Simulation summary

Crystal	System	Method	Remark	Result
the reaction AlClI* → AlI* + Cl* on Al-terminated D023-ZrAl3(110)	-	r2SCAN+rVV10//rev-vdW-DF2	this method puts whole depositions too far uphill	reaction energy E$_{rxn}$, non-interacting separate adsorbates 0.07 eV
SiH$_2$Cl$_2$* dissociation to SiHCl$_2$* + H* over I-precovered (5.9 nm⁻²), Si-terminated C54-TiSi$_2$(111)	surface cell area 1.36 nm²	r2SCAN+rVV10//rev-vdW-DF2	not checked against measurements; the surface itself rearranges; the layer rearranges into a lower form than its reference; an adsorbed state may be short-lived; the layer has a lower arrangement that the search missed	reaction energy E$_{rxn}$, non-interacting separate adsorbates 0.33 eV
Si(100)-2×1 with the dangling bond of every dimer atom saturated by one H	etch step (*Si)2(*SiH)Si• + SF4(g) → (*Si)2(*SiH)SiF + SF3(g) (the dangling bond taking F from SF4), 1.18 nm² surface cell	HSE06-D3(BJ)//r2SCAN+rVV10 with a CCSD(T) cluster correction	not checked against measurements; a structure isn't fully relaxed	reaction energy from separated reactants to separated products -1.70 eV
Rh(CH$_2$CHCH$_2$)$_3$* + O* -> Rh(CH$_2$CHCH$_2$)$_2$(CH$_2$CHCH)* + OH* on Rh (100)	-	optB88-vdW//rev-vdW-DF2	this method puts whole depositions too far uphill; a bond is so stretched that an adsorbate may be little more than its pieces	reaction energy E$_{rxn}$, non-interacting separate adsorbates -0.50 eV
the reaction SiH4* → SiH3* + H* on Si-terminated PtSi(011) (axes b < a < c) precovered with 15.8 Si per nm²	1.58 nm² cell	rev-vdW-DF2	not checked against measurements; the surface itself rearranges; the layer rearranges into a lower form than its reference; an adsorbed state may be short-lived; the search may have missed a lower arrangement of the layer	reaction energy E$_{rxn}$, non-interacting separate adsorbates -1.25 eV
*Hf(NH$_2$)F$_2$ → *Hf(NH$_2$)F + *F on the Hf/N-terminated HfN(100) facet	-	optB88-vdW//rev-vdW-DF2	this method puts whole depositions too far uphill	reaction energy E$_{rxn}$, non-interacting separate adsorbates 0.11 eV
the reaction HCOOH* → HCOO* + H* on Ir(100)	-	RPBE//rev-vdW-DF2	not checked against measurements	reaction energy E$_{rxn}$, non-interacting separate adsorbates -0.62 eV
the reaction cyclo[CH(SiH2)CHCHCHCH]* → cyclo[CH(SiH)CHCHCHCH]* + H* on Si/Ti-terminated Ti5Si3(0001)	-	optB88-vdW//rev-vdW-DF2	not checked against measurements; the program warned about an electronic state	reaction energy E$_{rxn}$, non-interacting separate adsorbates -0.60 eV
Al(CH$_3$)$_3$Cl(a) → Al(CH$_3$)$_3$(a) + Cl(a) on the Al-terminated (10$\bar{1}$1) face of Ni$_2$Al$_3$	-	r2SCAN+rVV10//rev-vdW-DF2	this method puts whole depositions too far uphill	reaction energy E$_{rxn}$, non-interacting separate adsorbates -0.34 eV
amorphous LaAlO3	reaction Al-O + H2S → Al-SH + H-O of one molecule with one Al-O bond, lowest found in a search over such bonds	rev-vdW-DF2 on r2SCAN+rVV10 geometries	the same calculation in r2SCAN+rVV10 missed its lab check on reaction energies; a learned potential made the glass; the search is unsure in glasses with a metal; the attacked bond doesn't fully break; includes a lasting rearrangement of the glass	ΔE$_r$ with respect to the isolated gas molecule and the empty glass host (exothermic if < 0) 0.21 eV
H-terminated 3C-SiC(001)-(2×1)	reaction NH2(g) + H* → NH3(g) (abstraction by a radical) at a surface Si atom, 1.52 nm² surface cell	HSE06-D3(BJ)//r2SCAN+rVV10	not checked against measurements	reaction energy from separated reactants to separated products -1.08 eV; reaction energy from separated reactants to adsorbed products, before desorption -1.23 eV; desorption energy of the volatile product 0.15 eV
Mo(NH$_3$)(CO)$_4$* → Mo(NH$_2$)(CO)$_4$* + H* on the Mo/N-terminated β-Mo$_2$N(001) surface	-	optB88-vdW//rev-vdW-DF2	this method puts whole depositions too far uphill; a ligand is bound by another atom than usual	reaction energy E$_{rxn}$, non-interacting separate adsorbates -0.56 eV
amorphous SiOCN with 11 at.% H (Si$_{40}$O$_{40}$N$_{18}$C$_{10}$H$_{14}$ model)	reaction Si-O + CH3OH → Si-OCH3 + H-O of one molecule with one Si-O bond, one representative site, d(Si–O) = 1.62 Å, ∠Si–O–Si = 130°, attacked Si bound to 2 O + 2 N, leaving O to 2 Si	r2SCAN on r2SCAN+rVV10 geometries	the same calculation in r2SCAN+rVV10 missed its lab check on reaction energies; the glass is a bond-switching model	ΔE$_r$ with respect to the isolated gas molecule and the empty glass host (exothermic if < 0) 1.60 eV
Al$_2$SiO$_5$ in the amorphous state	reaction Si-O + H2 → Si-H + H-O of one molecule with one Si-O bond, reaction at Si in 5-fold O coordination, cleaving a representative 1.62 Å bond to O that is linked to 1 Si and 2 Al at 93° and 132° to the cleaved bond	rev-vdW-DF2 on r2SCAN+rVV10 geometries	the same calculation in r2SCAN+rVV10 missed its lab check on reaction energies; a learned potential made the glass; other bonds change too; the search is unsure in glasses with a metal; the attacked bond doesn't fully break	ΔE$_r$ with respect to the isolated gas molecule and the empty glass host (exothermic if < 0) 1.51 eV
reaction Mo(N(CH3)2)3* → Mo(N(CH3)2)2* + N(CH3)2* on Mo/Si-terminated tetragonal MoSi2(110)	-	optB88-vdW//rev-vdW-DF2	this method puts whole depositions too far uphill	reaction energy E$_{rxn}$, non-interacting separate adsorbates 0.15 eV
amorphous Al$_2$O$_3$ surface with an OH density of 7.2 nm⁻²	etch step *Al + *OH + HF(g) → *Al-F + H2O(g) (HF turning OH into H2O), 1.11 nm² surface cell	ωB97M-V//r2SCAN+rVV10	not checked against measurements; one patch of a glass that a learned potential made; the surface is metastable, as it has a lower form	overall reaction energy at the most favorable site found, separated reactants to separated products -0.70 eV
*Ti(CH$_3$)Cl$_2$ → *Ti(CH$_3$)Cl + *Cl on the N/Ti-terminated TiN(100) facet	-	rev-vdW-DF2	this method puts whole depositions too far uphill	reaction energy E$_{rxn}$, non-interacting separate adsorbates 0.69 eV
the reaction Cu(hfac)2* → Cu(hfac)* + hfac* on Al/Cu-terminated η2-CuAl(001) (axes b < c < a)	hfac: hexafluoroacetylacetonate	r2SCAN+rVV10//rev-vdW-DF2	this method puts whole depositions too far uphill	reaction energy E$_{rxn}$, non-interacting separate adsorbates -1.35 eV
porous organosilicate glass (SiCOH) with two methyl groups to three Si (modelled as Si27C18O45H54)	reaction Si-CH3 + CH3OH → Si-OCH3 + CH4 of one molecule with one Si-CH3 bond, mean over 3 typical bonds	r2SCAN on r2SCAN+rVV10 geometries	the same calculation in r2SCAN+rVV10 missed its lab check on reaction energies; the glass is a bond-switching model	energy of reaction (referenced to the free gas and pristine glass, with the byproduct desorbed to the gas phase, negative when favorable) -1.18 eV
the reaction SiF3CH3* → CH3* + SiF3* on Si-terminated HfSi(210) (axes b < c < a)	-	rev-vdW-DF2	not checked against measurements	reaction energy E$_{rxn}$, non-interacting separate adsorbates 0.15 eV
reaction [CH3][N]1[SiH2]2[N]([CH3])[C]12[CH3]* → cyclo[C(CH3)(NCH3)N(CH3)SiH2]* on Ni/Si-terminated NiSi(010) (axes b < a < c)	-	rev-vdW-DF2	not checked against measurements; a bond is so stretched that an adsorbate may be little more than its pieces	reaction energy E$_{rxn}$, non-interacting separate adsorbates 0.55 eV
amorphous Si2N2O with 1.7 NH2, 3.4 OH and 3.4 NH per nm²	etch step (*NH)2(*O)SiF + HCl(g) → (*NH)2SiClF + *OH (HCl breaking the Si-O back bond), at the Si that starts bonded to F at 1.59, O at 1.64, N at 1.69 and N at 1.71 Å, whose 1.64 Å bond breaks, 1.18 nm² cell	RPBE//r2SCAN+rVV10	not checked against measurements; its edge-sharing tetrahedra may be unusually reactive; one patch of a glass that a learned potential made; one site of one small amorphous model; the surface is metastable, as it has a lower form	energy of the product state with respect to the non-interacting reactants 0.20 eV
decomposition of surface-bound CH$_3$CH$_2$I to surface-bound CH$_2$CH$_2$I and H on Mo(110) with 3.6 coadsorbed PF$_3$ per nm²	surface cell area 1.12 nm²	optB88-vdW//rev-vdW-DF2	not checked against measurements	reaction energy E$_{rxn}$, non-interacting separate adsorbates -0.25 eV
the reaction Si2H6* + Cl* → SiH3SiH2* + HCl* on Si-terminated TaSi2(10-12) precovered with 9.2 Cl per nm²	1.53 nm² cell	RPBE//rev-vdW-DF2	not checked against measurements; the surface itself rearranges; the layer rearranges into a lower form than its reference; it may split as it lands; the layer rearranges into a higher form than its reference, and a lower one may exist; an adsorbed state may be short-lived; the layer has a lower arrangement that the search missed; may include a further rebuilding of the surface; the layer is metastable	reaction energy E$_{rxn}$, non-interacting separate adsorbates 0.80 eV
Ge(111) whose top-layer Ge atoms each carry one H	etch step I(g) → I (on its neighbour Ge), with the surface's Ge-Ge parted (the first reaction of I• near the Ge-Ge back bond of (*Ge)GeI3; once the site has reacted with 2 HI), 1.25 nm² surface cell	HSE06-D3(BJ)//r2SCAN+rVV10	not checked against measurements; its electronic state is in doubt; without the halogen atom's spin-orbit coupling	reaction energy ΔE$_r$ from the isolated reactants to the product -1.03 eV
GeSe$_2$ in the amorphous state	reaction Se-Se + H2S → Se-SH + H-Se of one molecule with one Se-Se bond, one selected 2.34 Å bond with a low TS, the attacked Se bonded to 1 Se and 1 Ge, the leaving Se bonded to 1 Se and 1 Ge at 102° to the bond	PBE0-D3(BJ) on r2SCAN+rVV10 geometries	the same calculation in r2SCAN+rVV10 missed its lab check on reaction energies; a learned potential made the glass	ΔE$_r$ with respect to the isolated gas molecule and the empty glass host (exothermic if < 0) 0.53 eV
reaction Sc(MeCp)2* → Sc(MeCp)* + (MeCp)* on Sc/Si-terminated ScSi(010) (axes c < a < b)	-	RPBE//rev-vdW-DF2	this method puts whole depositions too far uphill	reaction energy E$_{rxn}$, non-interacting separate adsorbates 0.61 eV
As$_2$Se$_3$ in the amorphous state	reaction Se-Se + H2O → Se-OH + H-Se of one molecule with one Se-Se bond, search over bonds of this kind, lowest result	r2SCAN+rVV10	this method missed its lab check on reaction energies; a learned potential made the glass	ΔE$_r$ with respect to the isolated gas molecule and the empty glass host (exothermic if < 0) 0.90 eV
dissociation of adsorbed CH$_3$CH$_2$I into adsorbed CH$_2$CH$_2$I and H on Pt(111)	-	rev-vdW-DF2	not checked against measurements	reaction energy E$_{rxn}$, non-interacting separate adsorbates -0.05 eV
elementary step HCOOH* → HCOO* + H* on EtCp-covered Ru(10$\bar{1}$5) (1.8 EtCp nm⁻²)	surface cell area 1.69 nm²	r2SCAN+rVV10//rev-vdW-DF2	not checked against measurements; an adsorbed state may be short-lived	reaction energy E$_{rxn}$, non-interacting separate adsorbates -1.53 eV
conversion of Al(CH3CH(CH2)CH3)2* and RuCl2(CO)3* into Al(CH3CH(CH2)CH3)2Cl* and RuCl(CO)3* on aluminum/ruthenium-terminated RuAl(110)	-	optB88-vdW//rev-vdW-DF2	this method puts whole depositions too far uphill	reaction energy E$_{rxn}$, non-interacting separate adsorbates -0.89 eV
reaction TiCpCl2* → TiCpCl* + Cl* on Si-terminated TiSi(210) (axes b < c < a)	-	rev-vdW-DF2	this method puts whole depositions too far uphill	reaction energy E$_{rxn}$, non-interacting separate adsorbates 0.29 eV